DFT results

We ran r2SCAN+rVV10 on C7H6FNO [P21/c] and found that its nitrogen 2p occupation number per atom is 4.2, its mean energy of the filled nitrogen 2p states measured from the valence band edge is -4.84 eV, its fluorine 2p occupation number per atom is 5.3 and its mean energy of the filled fluorine 2p states measured from the valence band edge is -5.41 eV. When Sr2SnSe4 [P21/m] is calculated with r2SCAN+rVV10, the tin 5s occupation number per atom is 1.2, the mean energy of the filled tin 5s states measured from the valence band edge is -8.27 eV, the tin 5p occupation number per atom is 2.2, the selenium 4p occupation number per atom is 5.0 and the mean energy of the filled selenium 4p states measured from the valence band edge is -1.92 eV. We ran r2SCAN meta-GGA on La2 Mn1 Pt4 Si3 [P-4m2] and found that its lanthanum 5d occupation number per atom is 2.2, its band center ε_5d − E_F of occupied La states is -2.90 eV, its lanthanum 4f occupation number per atom is 0.2, its band center ε_4f − E_F of occupied La states is -2.40 eV, its manganese 3d occupation number per atom is 5.5 and its band center ε_3d − E_F of occupied Mn states is -3.36 eV. When Ca2 N3 Ru1 [Cmce] is calculated with r2SCAN meta-GGA, the ruthenium 4d occupation number per atom is 6.1, the band center ε_4d − E_F of occupied Ru states is -5.04 eV, the nitrogen 2p occupation number per atom is 4.3 and the band center ε_2p − E_F of occupied N states is -4.09 eV. We ran r2SCAN meta-GGA on NaMgBO3 [C2/c] and found that its boron 2p occupation number per atom is 1.1, its mean energy of the filled boron 2p states measured from the valence band edge is -4.84 eV, its oxygen 2p occupation number per atom is 5.2 and its mean energy of the filled oxygen 2p states measured from the valence band edge is -3.11 eV. We ran r2SCAN meta-GGA on Au2 Ba1 Ga1 Sn1 [I-4m2] and found that its barium 5p occupation number per atom is 6.0, its band center ε_5p − E_F of occupied Ba states is -13.61 eV, its gold 5d occupation number per atom is 9.6, its band center ε_5d − E_F of occupied Au states is -4.82 eV, its gallium 4s occupation number per atom is 1.5 and its band center ε_4s − E_F of occupied Ga states is -5.76 eV. When Bi1 Sn2 Sr2 [P4/mbm] is calculated with r2SCAN+rVV10, the bismuth 6p occupation number per atom is 3.6 and the band center ε_6p − E_F of occupied Bi states is -2.41 eV. We ran r2SCAN meta-GGA on Al1 Pt1 Ta2 [P4mm] and found that its tantalum 5d occupation number per atom is 4.0, its band center ε_5d − E_F of occupied Ta states is -2.11 eV, its platinum 5d occupation number per atom is 9.0, its band center ε_5d − E_F of occupied Pt states is -4.46 eV, its aluminum 3p occupation number per atom is 2.3 and its band center ε_3p − E_F of occupied Al states is -4.35 eV.